{"compound": "Co/Si-terminated CoSi2(110) with adsorbed SiClF", "method": "rev-vdW-DF2", "shortest bond from adsorbate Si to surface Co [Å]": 2.19, "shortest bond from adsorbate Si to surface Si [Å]": 2.42, "F-Si bond length within the adsorbate [Å]": 1.61, "Si-Cl bond length within the adsorbate [Å]": 2.07}